{"compound": "Rh₅InFe₆O₁₈", "space_group": "P3", "method": "r2SCAN+U", "K_0 [GPa]": 225}
{"compound": "FeRu3", "space_group": "P-6m2", "method": "r2SCAN", "K_0 [GPa]": 271}
{"compound": "PtPdFe₂", "space_group": "P4/mmm", "method": "r2SCAN", "K_0 [GPa]": 197}
{"compound": "double perovskite RuNiLa₂O₆", "method": "r2SCAN", "K_0 [GPa]": 168}
{"compound": "Sc2Co3Si5", "space_group": "C2/c", "method": "r2SCAN", "K_0 [GPa]": 161}
{"compound": "B₄₆C₁₃", "space_group": "P1", "method": "r2SCAN", "K_0 [GPa]": 245}
{"compound": "MoZnN₂", "space_group": "R3m", "method": "r2SCAN", "K_0 [GPa]": 275}
{"compound": "Bi₃ScCa₆N₂", "space_group": "I4/mmm", "system": "no spin", "method": "r2SCAN+rVV10", "K_0 [GPa]": 54}
{"compound": "TiCrCaSrO₆", "space_group": "C2/c", "method": "r2SCAN+U", "K_0 [GPa]": 190}
{"compound": "NiBe3P2", "space_group": "Pn-3m", "method": "r2SCAN", "K_0 [GPa]": 138}
{"compound": "Mo₅O₁₂", "space_group": "Pbcn", "method": "r2SCAN+U", "K_0 [GPa]": 44}
{"compound": "AlPt₃Sc", "space_group": "Cmmm", "method": "r2SCAN", "K_0 [GPa]": 196}
{"compound": "Th₂GeTe", "space_group": "R3̄m", "method": "r2SCAN+rVV10", "K_0 [GPa]": 84}
{"compound": "AlPO₄", "space_group": "Fd3̄m", "method": "r2SCAN", "K_0 [GPa]": 246, "observed": "AlPO4 (α-quartz type, P3121): bulk modulus = 29.3 GPa (298 K, adiabatic, Hill average from single-crystal constants, ultrasonic pulse)"}
{"compound": "Fe2F7", "space_group": "Imma", "method": "r2SCAN+U", "K_0 [GPa]": 30}
{"compound": "Ti₂CaO₄", "space_group": "Cmcm", "method": "r2SCAN+U", "K_0 [GPa]": 176}
{"compound": "MgGeO₃", "space_group": "C2/m", "method": "r2SCAN", "K_0 [GPa]": 154, "observed": "MgGeO3 (ilmenite, R-3): bulk modulus = 187 GPa (powder, isothermal, K' assumed 4, cubic anvil press XRD)"}
{"compound": "Sb₂B₃N₃TeBr", "space_group": "P321", "method": "r2SCAN+rVV10", "K_0 [GPa]": 52}
{"compound": "WV₂O₆", "space_group": "P4₂/mnm", "method": "r2SCAN+U", "K_0 [GPa]": 226}
{"compound": "Co2SbTe", "space_group": "P-6m2", "method": "r2SCAN", "K_0 [GPa]": 87}
{"compound": "Ti₈C₅", "space_group": "R3̄m", "method": "r2SCAN", "K_0 [GPa]": 180}
{"compound": "NiBa₂O₄", "space_group": "I4/mmm", "method": "r2SCAN", "K_0 [GPa]": 97}
{"compound": "W₃Ti", "space_group": "Immm", "method": "r2SCAN", "K_0 [GPa]": 256}
{"compound": "Mo₂MgCaN₄", "space_group": "P2₁/m", "method": "r2SCAN", "K_0 [GPa]": 218}
{"compound": "Mn7Ga3Al2", "space_group": "P4/mmm", "method": "r2SCAN", "K_0 [GPa]": 60}
{"compound": "ScRhB", "space_group": "Pmma", "method": "r2SCAN", "K_0 [GPa]": 181}
{"compound": "MgAgSb", "space_group": "F-43m", "method": "r2SCAN+rVV10", "K_0 [GPa]": 69}
{"compound": "RuSb₂O₆", "space_group": "P4₂/mnm", "method": "r2SCAN", "K_0 [GPa]": 190}
{"compound": "Cr3Si-type Nb₃Sb", "method": "r2SCAN", "K_0 [GPa]": 181}
{"compound": "beta-UCdO₄", "system": "no spin", "method": "r2SCAN", "K_0 [GPa]": 133}
{"compound": "NiZn₂Mg₂O₅", "space_group": "R3̄m", "method": "r2SCAN+U", "K_0 [GPa]": 185}
{"compound": "CaLi₄TeI₄", "space_group": "C2/m", "method": "r2SCAN", "K_0 [GPa]": 15}